β-Ga₂O₃, nearest-neighbor S_{O}–Li_{Ga} pair, charge -1, spin 1/2, on the Ga site with 4 O at a mean 1.84 Å and the O site with 3 Ga at a mean 1.91 Å, about Cs symmetry, nucleus: Ga with 4 O at 1.79 to 1.88 Å, 3.36 Å from the atom with the most spin, mean of 2 alike / hybrid DFT (HSE06) (remark: this charge is never the stable one; the isotropic part lacks core polarization) / ⁶⁹Ga isotropic hyperfine coupling: -9.65 MHz / Ga-69 dipolar hyperfine constant A_dip (A∥ = A_iso + 2A_dip): 0.30 MHz